- tungsten molybdenum vanadium selenide (WMo2VSe8) (P-6m2, No. 187), +0.5% biaxial strain in the (0001) plane: rVV10 total magnetic moment per atom 0.07 μB/atom
- spinel CdCr2S4 (Fd-3m), +0.5% biaxial strain in the (001) plane: DFT (PBE) total magnetic moment per atom 0.86 μB/atom; vs experiment: CdCr2S4 (spinel, Fd-3m): saturation moment per atom = 0.793 μB (single crystal, 4.2 K, vapor transport grown)
- TiIrO3 (R3c): SCAN total magnetic moment per atom 0.20 μB/atom
- Fe-Co-Pd-Ni compound Fe5Co2PdNi2 (P4/mmm, No. 123), +0.75% uniaxial strain along [001]: DFT (PBE) total magnetic moment per atom 1.88 μB/atom